First-principles data

At the binary-encounter-Bethe (BEB) theory on Hartree-Fock orbitals with an ωB97M-V threshold level, gaseous PO2 (name: phosphorus dioxide) (remark: not checked against measurements) shows a Maxwellian electron-impact ionization rate coefficient at Te = 2 eV of 3e-17 m³/s, a Maxwellian electron-impact ionization rate coefficient at Te = 3 eV of 3.8e-16 m³/s, a Maxwellian electron-impact ionization rate coefficient at Te = 5 eV of 3.6e-15 m³/s and a Maxwellian electron-impact ionization rate coefficient at Te = 10 eV of 2.5e-14 m³/s.
At the r²SCAN with semicore states level, a Zn atom (bonded to 4 O at 1.91 to 2.02 Å) (the lower in coupling of 2 such) in a-InZnO (In:Zn = 1:2) (pristine, quenched model 1) (remark: such values missed their lab check; a learned potential made the glass; the sign means little, as η is near 1) shows a ⁶⁷Zn NMR quadrupolar coupling parameter C_Q of -17.4 MHz.
According to rev-vdW-DF2//r²SCAN+rVV10, the initially bare β-Si3N4(10-10) surface at an adsorbed Cl coverage of 4.5 nm⁻² (lateral cell area of 1.32 nm²) (remark: a rebuilt layer, which a real surface needn't reach) has an E_vac(modified) − E_vac(unmodified), each relative to the potential deep in the slab of 0.16 eV.
According to hybrid DFT (HSE06), a Si atom (bonded to 4 O at 1.58 to 1.61 Å; 2.0 Å into the amorphous SiO2 from the interface) in a stack of nitrided SiO2 film on a 4H-SiC(11-20) substrate (remark: one small model of the interface) has an IAO partial charge on Si in the ground state of 1.83 e.
At the r²SCAN+rVV10 on rescaled rev-vdW-DF2 geometries level, a single Pt-for-Si substitution 3.1 Å beneath the terminating Ni layer of δ-Ni2Si(100) (shortest axis b, longest axis c) (remark: the same calculation in rev-vdW-DF2 missed its lab check on pure metals; the clean slab may be magnetic; a whole plane shifted sideways, so it may depend on the slab's size) shows a substitutional energy of Pt at the Si site (μ_Pt and μ_Si from the pure solids) of 2.25 eV.
According to DFT (PBEsol), an ordered alloy formed by replacing 1 out of every 16 Si atoms with Bi in silicon (Si) [Fd-3m] (charge-neutral Si15Bi cell with F-43m symmetry, sheared on the (111) plane in the [11-2] direction, remaining stresses relaxed to zero) has a shear stress based on instantaneous area at a shear strain γ of 21% of 4.74 GPa, a shear stress based on instantaneous area at a shear strain γ of 24.5% of 4.99 GPa, a shear stress based on instantaneous area at a shear strain γ of 28% of 5.09 GPa, a shear stress based on instantaneous area at a shear strain γ of 31.5% of 5.08 GPa, a shear stress based on instantaneous area at a shear strain γ of 35% of 5.03 GPa and a shear stress based on instantaneous area at a shear strain γ of 38.5% of 4.88 GPa.
At the rev-vdW-DF2 level, H2 adsorbed on Ir(111) precovered with 6.8 I per nm² (1.03 nm² cell) (remark: an adsorbed state may be short-lived) shows a d(H–H) in the adsorbate of 0.75 Å.
At the DD-PBE0 level, oxygen vacancy in amorphous indium–gallium oxide (In:Ga atomic ratio 1:1) (averaged across sites) (remark: a learned potential made the glass; may be too deep; leaves out levels buried in the valence band, so may be too shallow; some of its traps are shallow in r2SCAN, and may ionise in a larger cell) shows a filled Kohn-Sham defect level relative to the conduction band minimum, charge 0 of -2.27 eV.